Calculated properties

monoclinic CuAsO4 in C2/c, #15, O-site N (site 2 of 2), 12.5% N doping by r2SCAN → net μ_spin per cell 1 μB, maximum site-projected spin moment 0.723 μB
orthorhombic NiTaP(100) surface in Pnma, #62, film thickness 9.1 Å by HSE06 → work function 5.05 eV
trigonal Nd2CN2O2 in P-3m1, #164 by PBEsol → maximum site-projected spin moment 2.876 μB
hexagonal Hf4C2SbAs(11-20) surface in P-6m2, #187, film thickness 5.1 Å by r2SCAN → mean density of states in a window of roughly ±0.2 eV centred on E_F 0.318 states/eV per atom
MnCoGe in P-62m by PBEsol → enthalpy of formation -0.20 eV per atom
orthorhombic zinc orthotitanate in Imma, #74, neutral Ti vacancy, 28-atom simulation cell by vdW-DF-C09 → calculated largest gap near E_F 1.264 eV, calculated occupied-unoccupied gap 0.000 eV [expt.: undoped Zn2TiO4 (cubic inverse spinel, Fd-3m): optical gap = 3.56 eV (direct Tauc plot, phase assigned within multiphase powder, diffuse reflectance Tauc plot)]
rock-salt MgSe in Fm-3m by r2SCAN+D3(BJ) → calculated largest gap near E_F 2.477 eV, calculated occupied-unoccupied gap 2.477 eV [expt.: MgSe (zincblende, F-43m): band gap = 4.0 eV]
tetragonal Sn3IrLa(100) surface in I4mm, #107, film thickness 7.1 Å by PBEsol → mean density of states in a window of roughly ±0.2 eV centred on E_F 0.490 states/eV per atom
Sr2FeAuO6 in R-3, La substituting for Sr, 1 in 6 by r2SCAN+rVV10 (remark: not the ground state) → energy of substitution -2.82 eV
cubic GaCo2Nb(110) surface in Fm-3m, #225, film thickness 6.2 Å by PBEsol → magnetic moment 0.02 μB/atom
monoclinic SnRhY2(010) surface in P2_1/m, #11, film thickness 7.7 Å by r2SCAN → average nearest-neighbor distance ⟨d_NN⟩ 2.705 angstrom, film thickness (nucleus to nucleus) 5.788 angstrom, minimum nearest-neighbour distance 2.646 angstrom
monoclinic Ga4Pt4La3 in C2/m, #12, Pt-site Ni (6-fold site), 1-in-12 replacement by HSE06 (remark: doubtful: it includes the strain energy of another functional's geometry) → energy of substitution 1.56 eV
rhombohedral bismuth telluride, two-dimensional (2D) nanosheet, 1 layer thick by rev-vdW-DF2 → m_h* (harmonic average over directions) 0.555 mₑ
tetragonal PdMoTiHf(110) surface in P4mm, #99, film thickness 4.6 Å by mBEEF → surface formation energy 1.97 J m⁻²
orthorhombic CoPTe in Pca2_1, #29 by SevenNet-0 (machine-learned potential) → atomic volume 16.5 Å3/atom
MgHg4STe4 in I-4m2 by r2SCAN → enthalpy of formation -0.35 eV per atom
La2NiAl4Ge2 in I4/mmm, (101) surface, 12.4 Å film by r2SCAN → work function 3.42 eV
trigonal Al6CoSi2 in P31m, #157, neutral Si vacancy, 27-atom supercell, elemental reference states by HSE06 (remark: doubtful: it includes the strain energy of another functional's geometry) → formation enthalpy 1.41 eV
monoclinic ordered GaP0.2As0.6Sb0.2 in Cm, #8 by PBEsol → enthalpy of formation -0.27 eV per atom
orthorhombic BaAsF(001) surface in Cmcm, #63, film thickness 8.7 Å by SevenNet-l3i5 (machine-learned potential) → surface formation energy 0.27 J m⁻²
trigonal tantalum disilicide in P3_212, #153, Ta-site Lu, 1-in-9 replacement by r2SCAN → a 4.805 angstrom, lattice constant c 6.615 angstrom, mean dopant-site bond length (CN = 10) 2.754 angstrom, change in average atomic volume 1.959 %
cubic PdTi6Sb in Pm-3, #200 by r2SCAN → enthalpy of formation -0.40 eV per atom
VPO5 in P4/nmm, sheet, 2 layers by r2SCAN → m_h* (harmonic average over directions) 1.559 mₑ
FePdNi2Pt in P1 by EAM (force field) → atomic volume 12.4 Å3/atom
rhombohedral SnZnRh4Sc2(10-10) surface in R-3m, #166, film thickness 3.8 Å by r2SCAN+rVV10 → calculated energy band gap 0.00 eV
monoclinic Zr3Hf4N8 in C2/m, #12, Zr-site W (site 2 of 2), 1-in-6 replacement by HSE06 → energy of substitution 4.20 eV
triclinic Sn2Au3Sr in P-1, #2, neutral Sn vacancy (8-fold site), 24-atom supercell, elemental reference states by HSE06 (remark: doubtful: it includes the strain energy of another functional's geometry) → formation enthalpy 1.27 eV
triclinic MoHf2O6 in P-1, #2 by HISS (remark: doubtful) → calculated largest gap near E_F 3.002 eV
tetragonal ordered Zr0.2Ti0.8Fe(110) surface in P4/mmm, #123, film thickness 4.2 Å by r2SCAN (remark: doubtful) → average nearest-neighbor distance ⟨d_NN⟩ 2.446 angstrom, film thickness (nucleus to nucleus) 2.637 angstrom, minimum nearest-neighbour distance 2.386 angstrom
Mn2Ge, (10-10) film, about 14 Å thick, with Ti for the outermost Mn by BLYP → magnetic moment 1.25 μB/atom
triclinic Ta4Zr3C7 in P-1, #2 by r2SCAN+SOC → mean density of states in a window of roughly ±0.4 eV centred on E_F 0.255 states/eV per atom
rhombohedral RhZnF6(10-10) surface in R-3, #148, film thickness 4.3 Å by r2SCAN → average nearest-neighbor distance ⟨d_NN⟩ 1.889 angstrom, film thickness (nucleus to nucleus) 4.852 angstrom, minimum nearest-neighbour distance 1.773 angstrom